* Sc3Ru4Si (P4/mmm), neutral Ru-on-Si antisite, 32-atom cell, from the pure elements: PBEsol formation energy E_f 2.46 eV